r²SCAN-D4//ωB97X-D3(BJ) run on precomplex for the vapor-phase addition of HN(CH3)2 to cyclic OSiH2OSiH2OSiH2OSiH2 forming CH3N(CH3)SiH2OSiH2OSiH2OSiH2OH, singlet; second reactant: a molecular model of a siloxane ring of four Si; surface modeled: silica (remark: not checked against measurements) finished: enthalpy at 298 K relative to the separated reactants = -31.3 kJ/mol
ωB97M-V//ωB97X-D3(BJ) (ωB97X-V for some structures) run on the reactant complex of the gas-phase protolysis Ni(acac)2 + CH3OH → Ni(CH3O)(acac) + Hacac, triplet; Hacac: acetylacetone (enol), acac: acetylacetonate (remark: not checked against measurements; a ground state's spin is unsure) finished: enthalpy at 298 K relative to the separated reactants = -62.8 kJ/mol